Computed values

With r2SCAN, we obtain for the (111) face of orthorhombic AlFe2B2 (space group Cmmm, orthorhombic) a workfunction of 4.9 eV. Calculations on the (100) face of cubic SnCu4Mn (space group F-43m, cubic) with r2SCAN yield a workfunction of 4.0 eV. With r2SCAN, we obtain for the (10-1) face of monoclinic Ti6C3O2 (space group C2/m, monoclinic) a workfunction of 3.2 eV. Calculations on the (100) face of orthorhombic CuScSi (space group Pnma, orthorhombic) with r2SCAN yield a workfunction of 2.2 eV.